Simulation summary

PBE+D3(BJ) gives CsSrF3 (cesium strontium fluoride) [Pm-3m] (remark: doubtful: it includes the strain energy of another functional's geometry) a heat of formation of -3.5 eV per atom. PBEsol predicts that Na4MnN2S [P4/mmm] has a heat of formation of -0.3 eV per atom. PBE predicts that Er2Ni12As7 [P-6] has a heat of formation of -0.5 eV per atom. PET-MAD-S 1.6 (machine-learned potential) predicts that BaIn2P2 [P63/mmc] has a heat of formation of -0.8 eV per atom. RPBE predicts that MoMn3Ge4 [R3] (remark: doubtful: it includes the strain energy of another functional's geometry) has a heat of formation of 0.0 eV per atom. PET-MAD-S 1.6 (machine-learned potential) predicts that In2GaAlN4 [I-42m] has a heat of formation of -0.6 eV per atom. PBE predicts that Y4Bi2NbSbSe14 [C2/m] has a heat of formation of -0.9 eV per atom. PBE gives RuNiSi [F-43m] a heat of formation of 0.1 eV per atom. r2SCAN+D4 predicts that CdHg5Se6 [C2] (remark: doubtful: it includes the strain energy of another functional's geometry) has a heat of formation of -0.3 eV per atom. PBE+D4 predicts that CdSiN2 [R3m] has a heat of formation of -0.2 eV per atom. SevenNet-l3i5 (machine-learned potential) predicts that LiBaLaTeO6 [F-43m] has a heat of formation of -2.3 eV per atom. PET-MAD-S 1.6 (machine-learned potential) gives GeSi4C5 [Imm2] a heat of formation of -0.2 eV per atom. PW91 predicts that rutile magnesium fluoride [P4_2/mnm] (remark: doubtful: it includes the strain energy of another functional's geometry) has a heat of formation of -3.6 eV per atom. As measured, it has a formation enthalpy of -264 kcal/mol (298 K). PBE+U predicts that Ca3NiTa2O9 [P-3m1] has a heat of formation of -3.1 eV per atom. PBE predicts that ScYAl2O6 [R3] has a heat of formation of -3.2 eV per atom. PBEsol gives TiBiFe2O6 [R3] (remark: doubtful: it includes the strain energy of another functional's geometry) a heat of formation of -1.7 eV per atom. MACE-MPA-0 (machine-learned potential) gives LuTi5 [P6/mmm] (remark: doubtful: it relaxed to a cell whose proportions differ from the given one's by over 8%) a heat of formation of 0.3 eV per atom. PET-OMat-S (machine-learned potential) gives Sc2CH2 [I-4m2] a heat of formation of -0.3 eV per atom. PBE gives InAl2Sb3 [P3m1] a heat of formation of -0.2 eV per atom. PET-MAD-S 1.6 (machine-learned potential) gives Sn6C5Ge [P3m1] (remark: doubtful: it includes the strain energy of another functional's geometry) a heat of formation of 0.7 eV per atom. SevenNet-l3i5 (machine-learned potential) gives Ba2ScNbO6 [P4/mmm] a heat of formation of -3.0 eV per atom. PBE predicts that Li2ZnMnO4 [P-6m2] has a heat of formation of -1.7 eV per atom. PBE+U predicts that Sr5Cr2V3O14 [P1] has a heat of formation of -2.8 eV per atom. LDA predicts that MgB12C2 [R-3m] (remark: doubtful: it includes the strain energy of another functional's geometry) has a heat of formation of 0.0 eV per atom. r²SCAN gives BaPbMn2O6 [P-6m2] (remark: doubtful: it includes the strain energy of another functional's geometry) a heat of formation of -2.1 eV per atom. PW91 gives LiSb2 [Pa-3] (remark: doubtful: it includes the strain energy of another functional's geometry) a heat of formation of 0.1 eV per atom. PBE predicts that Tl2OsCl3Br3 [Fmm2] (remark: doubtful: it includes the strain energy of another functional's geometry) has a heat of formation of -0.7 eV per atom. LDA predicts that Na6Cr2O8BrCl [P4mm] has a heat of formation of -2.1 eV per atom. PBEsol gives ScAl3O6 [R32] (ordered R32 structure with 38% unlike-atom pairs) a heat of formation of -3.2 eV per atom. PBEsol gives InGaAl2Sb4 [R3m] a heat of formation of -0.1 eV per atom. PBE gives NdCr4P4 [P4_2/nmc] a heat of formation of -0.5 eV per atom. LDA predicts that TaNbS3Se [P3m1] (remark: doubtful: it includes the strain energy of another functional's geometry) has a heat of formation of -1.1 eV per atom.